At the r2SCAN+rVV10 level, the (110) face of full-Heusler Na2TlSb shows a surface energy per unit area of 0.48 J/m².
At the DFT-r2SCAN level, the (131) face of orthorhombic Zr3Ga3Al [Cmcm] shows a surface energy per unit area of 1.55 J/m².
At the DFT-r2SCAN level, the (110) face of orthorhombic Zn7In8Al8SnO32 [Fmm2] shows a surface energy per unit area of 1.04 J/m².
According to r2SCAN+rVV10, the (20-1) surface of Bi3InS6 [P21/m] has a surface energy per unit area of 0.27 J/m².
According to DFT-r2SCAN, the (10-17) face of rhombohedral Zr5BN4 [R-3m] has a surface energy per unit area of 1.82 J/m².
According to DFT-r2SCAN, the (001) surface of Sr2FeN2 [P-1] (remark: may be polar) has a surface energy per unit area of 0.88 J/m².
According to r2SCAN+rVV10, the (102) face of tetragonal ordered Ga0.5Al0.5Sb [I-42d] has a surface energy per unit area of 0.73 J/m².
At the r2SCAN+rVV10 level, the (100) face of monoclinic Hf5N2 [C2/c] shows a surface energy per unit area of 2.59 J/m².
According to DFT-r2SCAN, the (001) face of orthorhombic HfZr2N4 [Cmc21] has a surface energy per unit area of 1.63 J/m².
According to r2SCAN+rVV10, the (331) surface of HfZrOs2 [Fm-3m] has a surface energy per unit area of 3.22 J/m².
At the r2SCAN+rVV10 level, the (103) surface of BeIn2Se4 [I-4] shows a surface energy per unit area of 0.68 J/m².
According to DFT-r2SCAN, the (110) face of tetragonal KAlSe2 [I4/mcm] has a surface energy per unit area of 0.20 J/m².